## Cu adatom at a close-packed Pt(100) step
transition-state theory on PBEsol with r²SCAN+rVV10's prefactor results
remark: the same calculation in r2SCAN+rVV10 missed its lab check on barriers; the prefactor is assumed, and may be tenfold off
push-out rate per path for descending the step at 25 °C: 7.8e-10 s⁻¹
push-out rate per path for descending the step at 100 °C: 1.8e-05 s⁻¹
push-out rate per path for descending the step at 250 °C: 1.7 s⁻¹
push-out rate per path for descending the step at 400 °C: 950 s⁻¹

## Cr adatom at a close-packed Cu(100) step
transition-state theory on PBEsol with r²SCAN+rVV10's prefactor results
remark: the same calculation in r2SCAN+rVV10 missed its lab check on barriers; the prefactor is assumed, and may be tenfold off
push-out rate per path for descending the step at 25 °C: 340 s⁻¹
push-out rate per path for descending the step at 100 °C: 34000 s⁻¹
push-out rate per path for descending the step at 250 °C: 6.6e+06 s⁻¹
push-out rate per path for descending the step at 400 °C: 1.2e+08 s⁻¹